DFT results

crystal	symmetry	case	theory	remark	result
4H-SiC	-	complex of a gallium atom occupying a silicon lattice site and a beryllium atom occupying a silicon lattice site, 4H polytype, charge 0, spin 1/2, on the hexagonal site of Si and the hexagonal site of Si, about C1 symmetry, nucleus: C with 1 Be at 1.83 Å, 2 Si at 1.84 to 1.86 Å and 1 Ga at 2.09 Å, 3.1 Å from the atom with the most spin	DD-PBE0 on HSE06 geometries	not fully relaxed; probably depends on the cell's size	¹³C isotropic hyperfine parameter a_iso 5.60 MHz; axial component b of the carbon-13 hyperfine tensor (A∥ = a + 2b) 6.97 MHz; net spin within the atom's Voronoi cell 0.058 electrons
C	Fd3̄m	substitutional gold, charge -1, spin 1, about C3v symmetry, nucleus: C with 4 C at 1.47 to 1.56 Å, 2.66 Å from the atom with the most spin, mean of 3 alike	HSE06	-	¹³C isotropic hyperfine parameter a_iso -8.06 MHz; axial component b of the carbon-13 hyperfine tensor (A∥ = a + 2b) 0.34 MHz; net spin within the atom's Voronoi cell -0.007 electrons; s-projected spin magnetization within the atom's PAW sphere -0.003 electrons; Np↑ − Np↓ in the atom's PAW sphere -0.010 electrons